Crystal	Symmetry	Theory	Bulk modulus [GPa]
HfSn7B4N4	Cm	PET-OMat-S (machine-learned potential)	37